DFT results

MoTaW2 in Fm-3m by EAM (force field) → longitudinal sound velocity vl (polycrystalline) 5.108 km/s, transverse sound velocity vt of the polycrystalline aggregate 2.739 km/s, ΘD (elastic) 359.3 K
magnesium metagermanate ilmenite (10-11) surface, 8.2 Å thick layer by TASK → ionization potential 6.00 eV
La5Ag2Sb in I4/mcm, neutral Ag vacancy, 32-atom cell by r²SCAN+SOC → N(E) within ~0.4 eV of EF 1.180 states/eV per atom
NiS3SnTi, point defect Bi_Sn in a sheet, 1 out of 6 by PBEsol → ΔE_sub 0.56 eV
calcium metagermanate perovskite (001) surface in Pnma, 5.3 Å thick layer by SCAN+rVV10 → calculated direct band gap 2.949 eV
C5Si3Ti2 in Imm2 by r2SCAN → unit-cell parameter a 3.152 Å, unit-cell edge length b 16.33 Å, length of lattice vector c 4.431 Å
Al2CoFe in Pmma by vdW-DF2 → N(E) within ~0.4 eV of EF 0.773 states/eV per atom, spin polarization P close to the Fermi level -28.19 %, largest on-site spin moment 0.399 Bohr magnetons
CsRbNb2N4 in F-43m by HSEsol → calculated band gap 2.62 eV
barium metatantalate in P-31m, point defect Ru_Ta, 25% Ru substitution by LDA → total spin moment ms of the cell 3 Bohr magnetons, largest on-site spin moment 1.942 Bohr magnetons
Fe3MnNi8 in C2, point defect Co_Fe (next to 12 Ni), 1 out of 12 by PBEsol → N(E) within ~0.4 eV of EF 0.991 states/eV per atom, spin polarization P close to the Fermi level -41.10 %, total spin moment ms of the cell 64.73 Bohr magnetons, largest on-site spin moment 3.127 Bohr magnetons
Al5Ni (11-20) surface in P-3m1, 8.4 Å thick layer by HSE06 (remark: doubtful: it includes the strain energy of another functional's geometry) → specific surface energy 1.23 J/m2
α-trizinc diphosphide by HSE06 → calculated max. energy gap near EF 1.164 eV, calculated highest occupied to lowest unoccupied eigenvalue gap 1.164 eV; vs experimental value: band gap = 1.5 eV
Ir9Sc2Zr in P4/mmm by HSEsol → N(E) within ~0.4 eV of EF 0.675 states/eV per atom
Ga2Mg3PdY3 in P31m, point defect Ca_Y, 1 out of 9 by r2SCAN → unit-cell parameter a 7.356 Å, length of lattice vector c 4.304 Å, average distance from the dopant site to its 11 nearest neighbors 3.270 Å, per-atom volume change ΔV/V0 0.655 %
Cu5Pt2Zn in Pbam by PBEsol → unit-cell parameter a 5.232 Å, unit-cell edge length b 10.47 Å, length of lattice vector c 3.652 Å
Pb3Se2Sn2Te3 in C2/m by PET-OMAD-S (machine-learned potential) → average volume per atom 30.4 A^3/atom
Ta3Nb4 in I4/mmm by PBEsol (remark: without LO-TO splitting) → ω_max(Γ) 207 cm-1
orthorhombic Cu2GeSe3 in Imm2, Sb substituting for Se (next to 3 Cu and 1 Ge), 1 in 15 by HSE06 → N(E) within ~0.4 eV of EF 0.129 states/eV per atom
AgAl5Cu2NiRu in Cm by HSE06 (remark: doubtful: the cell and its end members may not have kept one structure) → energy of mixing ΔE_mix (reference states: NiAg2Cu2Al5 and NiRu2Cu2Al5, both in space group Cm) -18.25 meV per atom
La6In2Al in P-62m, (10-10) surface, 7.3 Å film by PBEsol → N(E) within ~0.2 eV of EF 1.612 states/eV per atom
NbNiTa (110) surface in Fmmm, 6.3 Å thick layer by HSE12s → work function φ 4.14 eV
stannite copper cobalt tin selenide, point defect Bi_Sn, 1 out of 4 by r2SCAN (remark: doubtful) → total spin moment ms of the cell 0.111 Bohr magnetons, largest on-site spin moment 2.298 Bohr magnetons
AsFeK (100) surface in P4/nmm, 5.8 Å thick layer by MACE-MPA-0 (machine-learned potential) → specific surface energy 0.30 J/m2
Br4InOTa in P1, neutral point defect H_i, 28-atom supercell, referenced to the pure elements by vdW-DF-cx (remark: doubtful: it includes the strain energy of another functional's geometry) → formation energy 0.77 eV